First-principles data

N2H4 adsorbed on Ru(0001) precovered with 3.1 Me-amd per nm², 1.59 nm² cell, Me-amd: N,N'-dimethylacetamidinate by RPBE//rev-vdW-DF2 (remark: the same calculation in rev-vdW-DF2 missed its lab check on clean surfaces; the clean surface's cell may differ in width) -> change in adsorption energy from the clean surface (positive if weaker) 1.41 eV
COOH adsorbed on Mo(110) already carrying 2.9 (CH3)3CN adsorbates per square nanometre, slab cell with a surface area of 1.75 nm² by rev-vdW-DF2 (remark: this method missed its lab check on clean surfaces; the clean surface's cell may differ in width) -> change in adsorption energy from the clean surface (positive if weaker) 0.17 eV